DFT results

[M06-2X] rhombohedral Ca3SiO5 in R3m, +1% uniaxial strain along [0001]: calculated smallest direct gap = 7.092 eV
[r²SCAN] Ca₂GdO₃ in P3̄m1, no. 164 (remark: not the ground state): frequency of the lowest Γ-point optical mode (negative values denote imaginary frequencies) = 124.7 cm-1
[HSE] AlAsO₄ in I4̄, no. 82, +3% biaxial strain in the (001) plane: length of lattice vector a = 5.316 Å, length of lattice vector c = 7.470 Å, crystallographic density Dx = 2.610 g/cm^3, mean nearest-neighbour distance = 1.687 Å, first-shell O bond distance (max.) = 1.747 Å, out-of-plane strain normal to (001) = -1.759 %; vs experiment: unstrained AlAsO4 (P3121): density = 3.25 g/cm³
[r²SCAN] NaAg₂AlF₆ in Fm3̄m, no. 225: calculated smallest direct gap = 3.107 eV
[GGA-PBEsol] MnPt₅ in Cmmm, no. 65: atomic volume = 15 Å3/atom
[r2SCAN+rVV10] LaCu₂Ag₃ in P6/mmm, no. 191: density of states within about 0.2 eV of the Fermi energy = 0.653 states/eV per atom
[DFT-LDA] K₂AlH₅ in P4/mmm, no. 123: formation energy = -0.4 eV per atom
[HSE] MgZnSeS in P1, no. 1, +1.2% biaxial strain in the (001) plane: calculated smallest direct gap = 2.911 eV